First-principles data

compound  space group  functional  remark  E$_{mix}$ (ref. VO$_2$ and HfO$_2$, both P42/mnm) [meV per atom]
HfV$_3$O$_8$  Immm  DFT (r2SCAN)  doubtful: the cell and its end members may not have kept one structure  56.13